Formula  Space group  Case  Functional  Remark  Mean ε_trans [%]
beta-Fe2PO5  No. 141  uniaxially strained by +0.8% along [001]  r2SCAN  -  -0.216
HfTe2  P-3m1  -1.5% uniaxial strain along [1-100]  PBE+D3(BJ)  -  0.284
h-BN  P63/mmc  -1.6% uniaxial strain along [1-100]  rev-vdW-DF2  -  0.139
hexagonal diamond Si  P63/mmc  -0.5% uniaxial strain along [1-100]  PBEsol  -  0.100
ordered Na0.5Li0.5S  No. 194  uniaxially strained by -1.6% along [1-100]  PBEsol  -  0.471
Pd-Hg-Pb compound PdHgPb4  No. 97  uniaxially strained by +1% along [001]  r2SCAN  -  -0.451
HfNb2Mo3N6  P3m1  -1.5% uniaxial strain along [1-100]  r2SCAN  -  0.402
Al3As2Sb  No. 119  uniaxially strained by -1.5% along [001]  r2SCAN  -  0.492
NaMn7O7F  No. 156  uniaxially strained by -1.6% along [0001]  PBE  not the ground state  0.566
hafnium niobium oxide (Hf2NbO6)  No. 164  uniaxially strained by -1.5% along [1-100]  PBEsol  -  0.602
ReWS2Se2  No. 187  uniaxially strained by +1% along [1-100]  PBE+D3(BJ)  -  -0.201
hafnium tantalum carbide (HfTa5C6)  No. 164  uniaxially strained by -2.4% along [0001]  PBEsol  -  0.640